Calculated properties

At the DFT (r2SCAN) level, a Ga atom (with a share of the trapped electrons; neighbours O at 1.89, 1.92, 2.09 and 2.28 Å; nearest metal In at 3.01 Å; 1.72 Å from the defect) at an O vacancy (charge 0; the missing O was bonded to 2 In and 1 Ga; nearest metals Ga at 1.7 Å, In at 2.0 Å, In at 2.5 Å, Zn at 2.9 Å and In at 3.0 Å) in a-InGaZnO$_{4}$ obtained at a quenching rate of 270 K ps⁻¹ (remark: not checked against measurements; a learned potential made the glass; with the core hole its sign may differ) shows an initial-state Ga 1s binding-energy shift (relative to its element's mean in the defect-free film) of 0.49 eV and an initial-state Ga 1s binding-energy shift (relative to the same atom without the defect) of 0.18 eV.